La2NiMnO6 (Fm-3m) was studied in r2SCAN+U, where its FM stabilisation energy with both spin configurations on a common structure equals 53.3 meV per magnetic atom, its change in E_AFM − EFM per 1% volume expansion equals -0.50 meV per magnetic atom, its relative volume difference between parallel and antiparallel spin alignments (parallel minus antiparallel) equals -0.07 % and its moment magnitude with parallel spin alignment relative to that with antiparallel alignment equals 1.02. CaFeO3 (Pnma) was studied in r2SCAN+U, where its FM stabilisation energy with both spin configurations on a common structure equals 17.2 meV per magnetic atom, its change in E_AFM − EFM per 1% volume expansion equals 0.29 meV per magnetic atom, its relative volume difference between parallel and antiparallel spin alignments (parallel minus antiparallel) equals 0.05 %, its moment magnitude with parallel spin alignment relative to that with antiparallel alignment equals 1.01, its magnitude of the shift in the ferromagnetic stabilization energy relative to antiparallel order for a 1% larger cell volume equals 0.29 meV per magnetic atom and its magnitude of the critical volume strain for the energy crossover of the two magnetic orderings equals 50.0 %.